When a surface Ru atom (bonded to H and 9 Ru; level with the adsorbate-free surface's top heavy atom) beside intact adsorbed Ti(OiPr)4 on Ru(0001) (clean surface) (coverage 0.63 per nm²) is calculated with r2SCAN ΔSCF on r2SCAN+rVV10 geometries (remark: its lab check passed, but had no case like this), the core-level Ru 3d5/2 binding energy (from the Fermi level, calibrated to one measured line) is 279.63 eV, the core-level Ru 3d5/2 binding-energy shift (relative to the substrate's own line) is -0.36 eV, the initial-state part of the Ru 3d5/2 shift (relative to the substrate's own line) is -0.30 eV and the final-state (screening) part of the Ru 3d5/2 shift (relative to the substrate's own line) is -0.06 eV.